Calculated properties

1. F-precovered Ru(0001) (9.8 F per nm²) with adsorbed NH2NH, 1.02 nm² of surface per periodic cell: rev-vdW-DF2 shortest N–Ru bond length between adsorbate and surface 2.07 Å, adsorbate N–H bond length 1.04 Å, length of the N–N bond in the adsorbed state 1.43 Å
2. NH adsorbed on bare RuAl(110), coverage 1.00 per nm², intact: rev-vdW-DF2 shortest bond from adsorbate N to surface Ru 2.03 Å